Simulation summary

C on O's site next to interstitial H in bixbyite In2O3 (Ia-3) (charge 0, spin 1/2, about C1 symmetry, nucleus: In with 5 O at 2.15 to 2.26 Å, 1 C at 2.16 Å and 1 H at 2.41 Å, 2.16 Å from the atom with the most spin) was studied in DD-PBE0 on HSE06 geometries (remark: this charge is never the stable one; the isotropic part lacks core polarization), where its A_iso(¹¹⁵In) equals -86.2 MHz and its anisotropic ¹¹⁵In hyperfine interaction constant b (A∥ = a + 2b) equals 12.5 MHz.